With HSE06 on r2SCAN geometries, we obtain for a Zn atom (bonded to 4 O; 3.17 Å from the defect) at an O vacancy (charge +2; the missing O was bonded to 2 In and 1 Ga; nearest metals In at 2.2 Å, Ga at 2.5 Å, Zn at 3.2 Å, Zn at 3.3 Å and In at 3.3 Å) in amorphous In-Ga-Zn oxide (In:Ga:Zn = 5:1:6) (remark: such values missed their lab check; a learned potential made the glass; includes a lasting rearrangement of the glass) a ⁶⁷Zn NQCC (C_Q) of 26.8 MHz. With harmonic transition-state theory on r2SCAN+rVV10//rev-vdW-DF2, we obtain for the conversion of SiH4* + F* to SiH3* + HF* on the Si-terminated (011) slab of RhSi in the MnP structure (unit cell with b < a < c) (remark: the same calculation in rev-vdW-DF2 missed its lab check on barriers; only an estimate, as no saddle converged) a common logarithm of the rate constant of the forward reaction in s⁻¹ per site, at 200 °C and unit coverages of 2.2, a common logarithm of the rate constant of the forward reaction in s⁻¹ per site, at 300 °C and unit coverages of 4.0, a common logarithm of the rate constant of the forward reaction in s⁻¹ per site, at 400 °C and unit coverages of 5.2 and a log10 of the reverse rate coefficient in s⁻¹ per surface site at 300 °C, for unit coverages of the reacting species of 9.1. Calculations on RP-structured Sr4Ti3O10 ((001) film at +1% biaxial strain, space group Fmm2) with r2SCAN+rVV10 (remark: not checked against measurements) yield a strain energy relative to the unstrained cell of 42.8 meV per formula unit and a mean biaxial stress (negative if compressive) of 3.0 GPa. With scalar-relativistic PBE0, we obtain for the Zn + Pt system (two neutral atoms in free space) (lowest electronic state found, relative to the separated-atom limit) (remark: not checked against measurements; lacks spin-orbit coupling, which matters here) a pair potential V(r) at r = 1.6 Å of 9.278 eV, a pair potential V(r) at r = 1.8 Å of 2.042 eV, a pair potential V(r) at r = 2 Å of -0.641 eV and a pair potential V(r) at r = 2.2 Å of -1.378 eV. Calculations on the band of the Ge-O stretch of OH bonded to Ge (one mode per cell) at the reacting site before the step O-H* + MoO2Cl2 → O-MoO2Cl* + HCl on OH/H-terminated Ge(100)-(2×1) (one of each per dimer, all OH on the same side of the dimer row) (A_cell = 1.3 nm²) with r2SCAN+rVV10 yield a bond length averaged over the stretching bonds of 1.804 Å and a Cartesian interatomic force constant along the bond of 18.9 eV/Å². Calculations on Cl at the Σ9 (114)[1-10] symmetric tilt grain boundary in fcc Cu (0.92 solute atoms per nm²) with GGA-PBEsol (remark: the same calculation in r2SCAN missed its lab check; a lower structure may exist) yield an E_seg at the most stable site (reference: most stable site in bulk Cu, negative = bound) of -0.48 eV. Calculations on the gas-phase DEA reaction WOCl4(AsH3) + e⁻ → WOCl3(AsH3) + Cl⁻ with B2GP-PLYP-D3(BJ)//ωB97X-D3(BJ) (remark: not checked against measurements) yield a 0 K thermochemical threshold energy of -0.83 eV. With vdW-DF2, we obtain for H2S adsorbed on bare Co(0001) (coverage 1.19 per nm², intact) (remark: at best metastable, as a reacted form is lower in r2SCAN+rVV10) a d_min(S_ads-Co_surf) of 2.45 Å.